DFT results

Calculations on NbVCO in R3m with DFT (PBEsol) yield a density of states within about 0.2 eV of the Fermi level of 0.430 states/eV per atom and a mean Fermi velocity of 4.578 10⁵ m/s.
Calculations on Al2CS in R-3m with DFT (PBE) yield a volume of 12.3 Å³/atom.
With PET-OMat-S (machine-learned potential), we obtain for the (11-20) MgAg surface in R-3m (d_slab = 8.9 Å) a surface energy of 0.77 J/m2.
With SevenNet-0 (machine-learned potential), we obtain for the (111) L12 TaCo3 surface (d_slab = 8.3 Å) a surface energy of 1.95 J/m2.
Calculations on nickel at the cobalt position in CoAl7 in P-1 (1/4 substitution) with DFT (PBE) yield a density of states within about 0.4 eV of the Fermi level of 0.441 states/eV per atom.
With GFN1-xTB (tight binding), we obtain for neutral hydrogen in an interstitial position in Si2CGe in P3m1 (supercell size: 32 atoms) a density of states within about 0.4 eV of the Fermi level of 0.099 states/eV per atom.
Calculations on the (100) surface of BAlN2 in Pmn21 (4.2 Å film) with DFT (PBEsol) yield a mean distance to the nearest neighbour of 1.582 Å, a distance between the film's outermost nuclei of 3.074 Å and a shortest distance between two atoms of 1.438 Å.
Calculations on the (110) Cs2Au2Br3Cl3 surface in Fmm2 (d_slab = 8.0 Å) with DFT (PBE) yield a distance between the film's outermost nuclei of 6.984 Å.
With DFT (PBE), we obtain for chlorine at the tellurium position (site 2 of 4) in a sheet of WMoTe4 (1/24 substitution) a work function of 4.40 eV.
Calculations on the (010) FeCoNi surface in Imm2 (d_slab = 8.7 Å) with DFT-LDA yield a work function of 5.10 eV.
With DFT (PBEsol), we obtain for YLuScAlO6 in R3 an elastic constant C33 of 206.6 GPa, an elastic constant C44 of 82.12 GPa, a highest zone-centre vibration of the computed cell of 657.0 cm⁻¹, an energy of mixing from YLuSc2O6 and YLuAl2O6 in the R3 structure of -9.183 meV/atom, a Poisson's ratio (Hill average) of 0.299 and a longitudinal speed of sound in a polycrystal of 6.734 km/s.
With PBE+D3(BJ), we obtain for InGaS2 in R3m a lattice constant a of 3.724 Å and a lattice constant c of 23.70 Å.
Calculations on the (11-20) LaLuO3 surface in P3m1 (d_slab = 7.5 Å) with PBE+D3 yield a calculated band gap of 2.76 eV. Experimentally, bulk LaLuO3 (perovskite, Pnma) has an optical gap of 5.6 eV.
Calculations on the (10-10) PtZnSn2 surface in P-3m1 (d_slab = 15.2 Å) with DFT (PBEsol) yield a density of states within about 0.2 eV of the Fermi level of 0.422 states/eV per atom.
With DFT (PBE), we obtain for the (11-20) MgCdZn2S4 surface in P3m1 (d_slab = 4.0 Å) a mean distance to the nearest neighbour of 2.310 Å, a distance between the film's outermost nuclei of 2.511 Å and a shortest distance between two atoms of 2.269 Å.
Calculations on the (100) PtNi5 surface in C2/m (d_slab = 12.2 Å) with DFT (PBEsol) yield a density of states within about 0.2 eV of the Fermi level of 1.693 states/eV per atom, a spin polarisation near the Fermi level of -77.05 % and a largest spin moment on one atom of 0.823 μB.